Simulation summary

* SrPdP [P6₃/mmc]: MACE-MPA-0 (machine-learned potential) shear modulus (VRH average) 30.63 GPa, aggregate Young's modulus Y (VRH) 80.83 GPa, C11 136.7 GPa, C12 75.86 GPa, C13 42.54 GPa, C33 97.59 GPa
* TaFe2P2 [P-3m1]: SevenNet-l3i5 (machine-learned potential) shear modulus (VRH average) 74.16 GPa, aggregate Young's modulus Y (VRH) 199.5 GPa, C11 332.5 GPa, C12 209.8 GPa, C13 155.9 GPa, C33 259.5 GPa
* MnRhIr₆ [Fmmm]: MACE-MPA-0 (machine-learned potential) shear modulus (VRH average) 185.0 GPa, aggregate Young's modulus Y (VRH) 469.2 GPa, isotropic Poisson ratio (VRH) 0.268, longitudinal sound speed in the polycrystalline material 5.516 km s⁻¹, polycrystalline shear wave velocity 3.106 km s⁻¹, θ_D from elastic constants 425.0 K
* ZrAl₂N [Cmmm], same cell size and shape as ZrTi₂N: PET-OMAD-S (machine-learned potential) shear modulus (VRH average) 39.88 GPa, aggregate Young's modulus Y (VRH) 106.1 GPa, isotropic Poisson ratio (VRH) 0.331, longitudinal sound speed in the polycrystalline material 5.904 km s⁻¹, polycrystalline shear wave velocity 2.969 km s⁻¹, θ_D from elastic constants 405.5 K
* Bi2ScS4Cl [C2/m]: PET-OMAD-S (machine-learned potential) shear modulus (VRH average) 29.05 GPa, aggregate Young's modulus Y (VRH) 72.75 GPa, isotropic Poisson ratio (VRH) 0.252, longitudinal sound speed in the polycrystalline material 3.872 km s⁻¹, polycrystalline shear wave velocity 2.229 km s⁻¹, θ_D from elastic constants 262.0 K
* MnFe₂In₃ [P4/mmm]: PET-OMat-S (machine-learned potential) (remark: not the ground state) shear modulus (VRH average) 27.31 GPa, aggregate Young's modulus Y (VRH) 72.91 GPa, C11 127.7 GPa, C12 44.25 GPa, C13 66.95 GPa, C33 72.28 GPa
* Ta₂Ni₂AlIn [P4̄m2]: DFT (PBEsol) shear modulus (VRH average) 85.67 GPa, aggregate Young's modulus Y (VRH) 219.5 GPa, C11 281.4 GPa, C12 118.1 GPa, C13 102.7 GPa, C33 295.3 GPa
* Ba₃YZn₄ [P4/mmm]: SevenNet-0 (machine-learned potential) shear modulus (VRH average) 11.57 GPa, aggregate Young's modulus Y (VRH) 30.07 GPa, C11 39.70 GPa, C12 19.10 GPa, C13 16.78 GPa, C33 39.97 GPa
* W₅Nb [P4/mmm]: PET-MAD-S 1.6 (machine-learned potential) shear modulus (VRH average) 107.6 GPa, aggregate Young's modulus Y (VRH) 275.9 GPa, C11 364.6 GPa, C12 133.9 GPa, C13 137.8 GPa, C33 347.4 GPa
* Ni₂Cu₄Al [R3m]: PET-OMat-S (machine-learned potential) shear modulus (VRH average) 56.17 GPa, aggregate Young's modulus Y (VRH) 149.5 GPa, C11 232.5 GPa, C12 104.4 GPa, C13 94.28 GPa, C33 272.8 GPa
* Sn2PbSi5 [Cmm2]: SevenNet-0 (machine-learned potential) (remark: doubtful: it relaxed to a cell whose proportions differ from the given one's by over 8%) shear modulus (VRH average) 18.80 GPa, aggregate Young's modulus Y (VRH) 50.89 GPa, isotropic Poisson ratio (VRH) 0.353, longitudinal sound speed in the polycrystalline material 4.237 km s⁻¹, polycrystalline shear wave velocity 2.019 km s⁻¹, θ_D from elastic constants 227.3 K
* Pd2AuSn [Pmmm]: PET-MAD-S 1.6 (machine-learned potential) shear modulus (VRH average) 29.00 GPa, aggregate Young's modulus Y (VRH) 80.70 GPa, isotropic Poisson ratio (VRH) 0.392, longitudinal sound speed in the polycrystalline material 3.546 km s⁻¹, polycrystalline shear wave velocity 1.497 km s⁻¹, θ_D from elastic constants 196.2 K
* MgInSnBi [P4mm]: SevenNet-l3i5 (machine-learned potential) shear modulus (VRH average) 3.97 GPa, aggregate Young's modulus Y (VRH) 11.55 GPa, C11 48.54 GPa, C12 42.09 GPa, C13 39.82 GPa, C33 44.53 GPa
* ZrTiV₃Ir [R3m]: PET-OMat-S (machine-learned potential) shear modulus (VRH average) 52.94 GPa, aggregate Young's modulus Y (VRH) 143.9 GPa, C11 224.7 GPa, C12 129.8 GPa, C13 141.3 GPa, C33 271.8 GPa
* In₄AlAs₃Sb₂ [Imm2]: DFT (r2SCAN) shear modulus (VRH average) 27.74 GPa, aggregate Young's modulus Y (VRH) 71.00 GPa, isotropic Poisson ratio (VRH) 0.280, hardness (Vickers, empirical estimate) 4.189 GPa, longitudinal sound speed in the polycrystalline material 4.133 km s⁻¹
* Hf₃SnS₇Se [P3m1]: MACE-MPA-0+D3(BJ) (machine-learned potential) shear modulus (VRH average) 23.18 GPa, aggregate Young's modulus Y (VRH) 56.37 GPa, C11 139.9 GPa, C12 31.51 GPa, C13 4.21 GPa, C33 28.65 GPa